| compound | case | method | remark | ΔBE(Ga 2p) relative to the Ga mean in the defect-free film [eV] |
|---|---|---|---|---|
| amorphous In-Ga-Zn-O (In:Ga:Zn = 3:1:2) | Ga atom (neighbours O at 1.80, 1.89 and 1.90 Å; H at 1.60 Å; nearest metal Zn at 3.05 Å; 1.6 Å from the defect) at an O vacancy holding one H (charge -1; as H on metal; the missing O was bonded to 3 In and 1 Ga; nearest metals In at 2.0 Å, Ga at 2.1 Å, In at 2.2 Å, In at 2.2 Å and Zn at 3.3 Å) | r2SCAN ΔSCF | not checked against measurements; a learned potential made the glass; it may ionize in a larger cell; metals trap two of the electrons, and in HSE06 such forms are almost never as stable as charge +1; without the cell's charged background, about 0.2 eV higher per unit of positive charge | -0.15 |